clean AlN(000-1) with a 2×2 Al-adatom reconstruction, reaction In(CH3)3(g) → In(CH3)2* + CH3* (dissociative adsorption; In(CH3)2 goes to the N rest atom and CH3 to the Al adatom) at an adatom and the nearest rest atom (bare Al and bare N), lateral cell area of 1.00 nm² | ωB97M-V//r2SCAN+rVV10 (remark: not checked against measurements; other bonds change too) | energy of the product relative to the separated reactants -4.93 eV
reaction Nb(N(CH3)2)* → Nb(CH3NCH2)* + H* on Si-terminated NbSi2(10-12) | rev-vdW-DF2 (remark: this method puts whole depositions too far uphill) | reaction energy for separately adsorbed reactants and products 0.17 eV
amorphous HfO2 film surface with an areal OH density of 6.7/nm², reaction O-H* + Hf(NMe2)4 → O-Hf(NMe2)3* + HNMe2 (Hf(NMe2)4 = tetrakis(dimethylamido)hafnium) at a full inhibitor layer of butylphosphonic acid (bound by BuPO3H2 + OH* → PC4H10O3* + H2O; 3.3 per nm²), slab cell with a surface area of 1.19 nm² | HSE06-D3(BJ)//r2SCAN+rVV10 (remark: not checked against measurements; one patch of a glass that a learned potential made) | reaction energy from the separated reactants to the adsorbed products 1.43 eV | ΔE, separated reactants → separated products 0.03 eV
loss of one F atom from adsorbed CF3CCHC(CF3)O to the surface, forming CF3CCHC(CF2)O* and F*, on Al-terminated CuAl2(001) (θ phase) | optB88-vdW//rev-vdW-DF2 (remark: not checked against measurements; the surface itself rearranges) | reaction energy for separately adsorbed reactants and products -2.04 eV
hydroxylated monoclinic ZrO2(-111) facet bearing 4.5 bridging OH groups per square nanometer, reaction Ru(tmm)(CO)3 → Ru(tmm)(CO)2* + CO (Ru(tmm)(CO)3 = tricarbonyl(trimethylenemethane)ruthenium) at a full inhibitor layer of bis(dimethylamino)dimethylsilane (bound by SiMe2(NMe2)2 + H* → SiC4H12N* + C2H7N; 2.3 per nm²), less one molecule per cell,, slab cell with a surface area of 1.33 nm² | r2SCAN+rVV10 (remark: not checked against measurements) | reaction energy from the separated reactants to the adsorbed products 0.03 eV | ΔE, separated reactants → separated products 0.17 eV
the reaction H2* → 2 H* on Mo(110) precovered with 1.1 PhEt per nm², 1.75 nm² cell, PhEt: ethylbenzene | rev-vdW-DF2 (remark: not checked against measurements; it may split as it lands) | reaction energy for separately adsorbed reactants and products -1.01 eV
dissociation of adsorbed SiH into adsorbed H and Si on Rh(111) with 7.9 preadsorbed CO per nm², lateral cell area: 1.01 nm² | r2SCAN+rVV10//rev-vdW-DF2 (remark: not checked against measurements; the slab's lower magnetic state isn't used) | reaction energy for separately adsorbed reactants and products 0.19 eV
the reaction SiI* + H* → HI* + Si* on Co/Si-terminated CoSi(100) | RPBE//rev-vdW-DF2 (remark: not checked against measurements) | reaction energy for separately adsorbed reactants and products 1.11 eV
breakdown of CCHC already adsorbed on ruthenium (0001) into CHC* and adsorbed C | optB88-vdW//rev-vdW-DF2 (remark: not checked against measurements) | reaction energy for separately adsorbed reactants and products -0.30 eV
*CH3NCH2O → *CH3NCHO + *H over Cu(111) | rev-vdW-DF2 (remark: not checked against measurements) | reaction energy for separately adsorbed reactants and products -0.73 eV
amorphous Si3N4 with 4.3 NH2 and 4.3 NH per nm², reaction N-H* + Ti(NMe2)4 → N-Ti(NMe2)3* + HNMe2 (Ti(NMe2)4 = tetrakis(dimethylamido)titanium) at a full inhibitor layer of acetic acid (bound by AcOH + NH2* → C2H3O2* + NH3; 4.3 per nm²), less one molecule per cell,, 1.16 nm² cell | ωB97M-V//r2SCAN+rVV10 (remark: not checked against measurements; its edge-sharing tetrahedra may be unusually reactive; one patch of a glass that a learned potential made; the slab has a lower form) | reaction energy from the separated reactants to the adsorbed products -0.59 eV | ΔE, separated reactants → separated products -0.89 eV
the reaction hfac* + H2O* → Hhfac* + OH* on Ir(111), Hhfac: hexafluoroacetylacetone (enol), hfac: hexafluoroacetylacetonate | RPBE//rev-vdW-DF2 (remark: not checked against measurements) | reaction energy for separately adsorbed reactants and products 0.29 eV
the reaction CH2CNH* → CH2CN* + H* on Si-terminated IrSi(011) (axes b < a < c) | optB88-vdW//rev-vdW-DF2 (remark: not checked against measurements) | reaction energy for separately adsorbed reactants and products 0.36 eV
α-cristobalite SiO2(101) with 4.9 Si-H per nm², reaction Ru(tmm)(CO)3 → Ru(tmm)(CO)2* + CO (Ru(tmm)(CO)3 = tricarbonyl(trimethylenemethane)ruthenium), 1.63 nm² cell | r2SCAN+rVV10 (remark: not checked against measurements) | ΔE, separated reactants → separated products 1.31 eV
W(110) with a terrace Cl density of 5.3 per nm², etch step *WCl4 + *Cl → WCl5(g) (the W is an adatom, and takes Cl from the terrace), A = 1.13 nm² per surface cell | r2SCAN+rVV10 (remark: not checked against measurements) | ΔE to the adsorbed final state, prior to desorption 0.44 eV
amorphous sp²-bonded BN, reaction B-N + NH3 → B-NH2 + H-N of one molecule with one B-N bond, mean over 3 typical bonds | rev-vdW-DF2 on r2SCAN+rVV10 geometries (remark: the same calculation in r2SCAN+rVV10 missed its lab check on reaction energies; the glass is a bond-switching model; at some sites the attacked bond doesn't fully break) | energy change on reaction, starting from the free gas and the gas-free glass (negative when favoured) -0.06 eV
the reaction CH2OH* → HCHO* + H* on Sc/Si-terminated ScSi(010) (axes c < a < b) | rev-vdW-DF2 (remark: not checked against measurements) | reaction energy for separately adsorbed reactants and products -0.77 eV
otherwise clean Si(001)-2×1 under +3.0% in-plane strain, reaction PH2* → PH* + H* (decomposition of an adsorbed fragment; the group's H moves to a surface Si atom that is two bonds from its site, and its P atom bonds to a surface Si atom that is two bonds from its site) at the two atoms of one dimer (Si-PH2 and Si-H), lateral cell area of 2.51 nm² | rev-vdW-DF2//r2SCAN+rVV10 (remark: not checked against measurements; a bare dimer is flat rather than buckled in some state; on this stretched face a flat dimer may be lower) | reaction energy into the product at the optimal site identified -0.39 eV
the reaction SiBr2CH3* → CH3* + SiBr2* on Si-terminated TiSi(210) (axes b < c < a) | optB88-vdW//rev-vdW-DF2 (remark: not checked against measurements) | reaction energy for separately adsorbed reactants and products 0.69 eV
reaction Ti(CH3C(CH2)CH3)(N(CH3)2)2Cl* → Ti(N(CH3)2)2Cl* + CH3C(CH2)CH3* on Al-terminated Al3Ti(110) | rev-vdW-DF2 (remark: this method puts whole depositions too far uphill) | reaction energy for separately adsorbed reactants and products -0.38 eV
dissociation of CH3NH* into CH2NH* and H* on N-terminated ε-TaN(10-11) | optB88-vdW//rev-vdW-DF2 (remark: not checked against measurements) | reaction energy for separately adsorbed reactants and products -0.81 eV
wurtzite CoO(0001) with 5.7 bridging OH per nm² (a model of cobalt's native oxide), reaction [C4H9S]* + HfCl4 → Cl* + [C4H9S]HfCl3 at a full inhibitor layer of butanethiol (bound by BuSH + OH* → C4H9S* + H2O; 5.7 per nm²), less one molecule per cell,, 1.40 nm² cell | r2SCAN+rVV10 (remark: not checked against measurements) | ΔE, separated reactants → separated products 1.08 eV
bare TiN(100) slab, reaction [C6H6N]* + WCl5 → Cl* + [C6H6N]WCl4 at a full inhibitor layer of aniline (bound by aniline → C6H6N* + ½ H2; 4.5 per nm²), slab cell with a surface area of 1.78 nm² | r2SCAN+rVV10 (remark: not checked against measurements; in the adsorbed product the ligand only bridges to the surface) | reaction energy from the separated reactants to the adsorbed products -1.84 eV
the reaction CH3CH2CH* → CH3CH2C* + H* on Ru/Si-terminated CsCl-type RuSi(110) | rev-vdW-DF2 (remark: not checked against measurements) | reaction energy for separately adsorbed reactants and products -0.13 eV
reaction H2O* + O* → 2 OH* on Si-terminated tetragonal WSi2(112) | rev-vdW-DF2 (remark: not checked against measurements; the surface itself rearranges) | reaction energy for separately adsorbed reactants and products -1.39 eV
N(CH3)2 transfer from adsorbed Al(N(CH3)2)I to the Al/Sc-terminated Al3Sc(111) surface leaving adsorbed AlI | r2SCAN+rVV10//rev-vdW-DF2 (remark: this method puts whole depositions too far uphill) | reaction energy for separately adsorbed reactants and products 0.30 eV
amorphous Al2O3 film surface with an areal OH density of 7.2/nm², reaction O-H* + MoO2Cl2 → O-MoO2Cl* + HCl at a full inhibitor layer of HCOOH (bound by HCOOH + OH* → CHO2* + H2O; 4.5 per nm²), less one molecule per cell,, slab cell with a surface area of 1.11 nm² | r2SCAN+rVV10 (remark: not checked against measurements; one patch of a glass that a learned potential made; the slab has a lower form) | reaction energy from the separated reactants to the adsorbed products -0.19 eV | ΔE, separated reactants → separated products 0.33 eV
SiH2Cl2(a) → SiH2Cl(a) + Cl(a) on the Si-terminated (111) face of NiSi2 | r2SCAN+rVV10//rev-vdW-DF2 (remark: not checked against measurements) | reaction energy for separately adsorbed reactants and products -1.01 eV
a-MoO3 surface (4.1 OH nm⁻²) representing the native oxide of molybdenum, reaction MoCl5 → MoCl4* + Cl* at a full inhibitor layer of butanethiol (bound by BuSH + OH* → C4H9S* + H2O; 4.1 per nm²), less one molecule per cell,, slab cell with a surface area of 1.46 nm² | HSE06-D3(BJ)//r2SCAN+rVV10 (remark: not checked against measurements; a product has no bond to the surface, and might desorb; a surface atom is drawn up, over an unknown barrier; its electronic state is in doubt; may be too low, as electrons probably enter the slab's coarsely sampled conduction band; one patch of a glass that a learned potential made) | reaction energy from the separated reactants to the adsorbed products -1.26 eV
reaction Mo((CH3)3CN)N* → MoN* + (CH3)3CN* on Mo/N-terminated β-Mo2N(001) | r2SCAN+rVV10//rev-vdW-DF2 (remark: this method puts whole depositions too far uphill; the program warned about an electronic state) | reaction energy for separately adsorbed reactants and products 0.65 eV
reaction RhCl(CO)2* + AlH3* → AlH3Cl* + Rh(CO)2* on the Al/Rh-terminated RhAl(110) surface | r2SCAN+rVV10//rev-vdW-DF2 (remark: this method puts whole depositions too far uphill) | reaction energy for separately adsorbed reactants and products -0.92 eV
loss of one F atom from adsorbed SiFI3 to the Ni/Si-terminated NiSi(111) surface, leaving SiI3* and F* | optB88-vdW//rev-vdW-DF2 (remark: not checked against measurements) | reaction energy for separately adsorbed reactants and products -1.54 eV